{"compound": "vacuum-separated HfO₂ (-101) slab containing 8 cation layers and constructed from the monoclinic structure (space group P21/c)", "system": "1 NH₃ adsorbed on each surface per 35 Å² cell", "method": "r²SCAN+rVV10", "remark": "not checked against measurements", "surface stress along the cell's 5.18 Å edge (positive if tensile) [N/m]": -0.62, "surface stress perpendicular to the cell's 5.18 Å edge (positive if tensile) [N/m]": 3.31, "magnitude of the shear surface stress along the cell's 5.18 Å edge [N/m]": 0.68}